Task: estimate the rev-vdW-DF2 result for the band of the antisymmetric Ir-N stretch of NH2 bonded to two Ir (2 modes per cell) at the reacting site after the step N2H4 → NH2* + NH2* (N2H4 dissociates at its N-N bond) on uncovered (111) face of iridium (computational cell 1.0 nm² in area) (remark: such values missed their lab check in r2SCAN+rVV10; the product may have lower forms).
Answer: harmonic wavenumber (intensity-weighted mean) 375 cm-1

Task: estimate the rev-vdW-DF2 result for the band of the rock of CH3 bonded to Si (the 3rd highest in wavenumber of 3 such; one mode per cell) at the reacting site after the step O-H* + SiMe3(NMe2) → O-SiMe3* + HNMe2 on hydroxylated bixbyite Y$_{2}$O$_{3}$(111) surface with 3.1 bridging OH/nm² (computational cell 1.9 nm² in area) (remark: such values missed their lab check in r2SCAN+rVV10; the product may have lower forms).
Answer: harmonic wavenumber 652 cm-1

Task: estimate the r²SCAN+rVV10 result for the band of the bend of SiH bonded to four Mo (the higher in wavenumber of 2 such; one mode per cell) at the reacting site after the step SiH3* → SiH2* + H* (earlier: SiH4 dissociates at its bond to H) on uncovered (110) face of molybdenum (computational cell 1.1 nm² in area) (remark: such values missed their lab check in r2SCAN+rVV10; the product may have lower forms).
Answer: harmonic wavenumber 599 cm-1 and harmonic wavenumber with D in place of H 440 cm-1

Q: What does r²SCAN+rVV10 give for a loss peak (mostly the Si-O stretch of O bonded to Hf and Si) in the infrared difference spectrum (after less before, reacting groups only, field normal to the surface, 20 cm-1 line width) of the step (O)2Hf(NEtMe)2* + H2O → (O)2Hf(NEtMe)(OH)* + HNEtMe (earlier: Hf(NEtMe)4 binds at O-H and loses NEtMe as HNEtMe, then the grafted group loses NEtMe as HNEtMe to another O-H) on a-SiO$_{2}$ (4.1 OH/nm²) (computational cell 1.5 nm² in area) (remark: such values missed their lab check in r2SCAN+rVV10; one small patch, and a learned potential made the glass; the product may have lower forms)?
A: The harmonic wavenumber is 998 cm-1.

Task: estimate the rev-vdW-DF2 result for the band of the Zr-O stretch of O bonded to Hf and Zr (mixed with the antisymmetric Zr-O stretch of O bonded to Hf and three Zr; one mode per cell) at the reacting site before the step O-H* + O-HfCl3* → (O)2HfCl2* + HCl (earlier: HfCl4 binds at O-H and loses Cl as HCl) on hydroxylated (-111)-oriented monoclinic ZrO$_{2}$ surface with 4.5 × 10¹⁴ bridging OH/cm² (computational cell 1.3 nm² in area) (remark: such values missed their lab check in r2SCAN+rVV10; less sure, as it couples to atoms that were held).
Answer: harmonic wavenumber 577 cm-1

Q: What does DFT (r2SCAN) give for the complex formed by a Be-for-Ga substitution and a Te-for-Sb substitution in cubic GaSb (charge 0, C3v symmetry, local vibrational mode: the highest of 2, 2-fold degenerate)?
A: The harmonic wavenumber is 445 cm-1 and the harmonic wavenumber (64-site cell, one k-point) is 451 cm-1.

Q: What does r²SCAN+rVV10 give for the band of the Ge-H stretch of GeH bonded to Ge and two Si (one mode per cell) at the reacting site before the step O-H* + SiMe3(NMe2) → O-SiMe3* + HNMe2 on Si$_{0.5}$Ge$_{0.5}$(100) bearing OH at the Si end and H at the Ge end of each dimer, zigzagging along the dimer row (computational cell 1.2 nm² in area) (remark: one random arrangement of the alloy)?
A: The harmonic wavenumber is 2035 cm-1, the anharmonic wavenumber (Morse estimate) is 1954 cm-1 and the harmonic wavenumber with D in place of H is 1449 cm-1.

Q: What does DFT (r2SCAN) give for the complex formed by a Ca-for-Ga substitution and interstitial Be in wurtzite GaN [P6$_{3}$mc, No. 186] (charge +1, C1 but nearly Cs symmetry, local vibrational mode: the 4th highest of 9 found about its light atoms, in a phonon gap) (remark: its lab check passed, but had no case like this; further local modes may be missing)?
A: The harmonic wavenumber is 524 cm-1.

Q: What does r²SCAN+rVV10 give for the band of the antisymmetric C-H stretch of CH3 bonded to Sn (6 modes per cell) at the reacting site before the step O-SnMe3* + H2O → O-SnMe2(OH)* + CH4 (earlier: SnMe4 binds at O-H and loses Me as CH4) on a-InGaZnO$_{4}$ (6.9 OH/nm²) (computational cell 1.2 nm² in area) (remark: such values missed their lab check in r2SCAN+rVV10; one small patch, and a learned potential made the glass)?
A: The harmonic wavenumber (intensity-weighted mean) is 3132 cm-1, the anharmonic wavenumber (Morse estimate) is 3004 cm-1 and the harmonic wavenumber with D in place of H is 2319 cm-1.

Task: estimate the DFT (r2SCAN) result for the complex formed by a Ta-for-Hf substitution and interstitial H in m-HfO$_{2}$ (charge -1, C1 symmetry, local vibrational mode: the highest of 3, mainly a stretch of Ta-H).
Answer: harmonic wavenumber 1770 cm-1 and harmonic wavenumber (D in place of the defect's H) 1259 cm-1

Q: What does RPBE at r²SCAN's lattice give for Si on La's site next to a vacancy of O in hexagonal La2O3 [P-3m1] (charge +1, at a 4-fold site of O, C1 but nearly Cs symmetry, local vibrational mode: the 3rd highest of 3, mainly a stretch of O-Si) (remark: its lab check passed, but had no case like this)?
A: The harmonic wavenumber is 609 cm-1.

Q: What does DFT (PBEsol) give for the band of the bend of CH bonded to two C and two Ta (mixed with the skeletal bend at CH bonded to two C and two Ta; the 9th highest in wavenumber of 9 such; one mode per cell) at the reacting site after the step RuCp2 → Ru(C5H5)* + C5H5* on bare Ta(110) (1.2 nm² cell) (remark: such values missed their lab check in r2SCAN+rVV10; the product may have lower forms)?
A: The harmonic wavenumber is 692 cm-1.